First-principles data

crystal, space group, theory, V/N [Å^3/atom]
CoRh, "R-3m, rhombohedral", CHGNet 0.3.0 (machine-learned potential), 12.7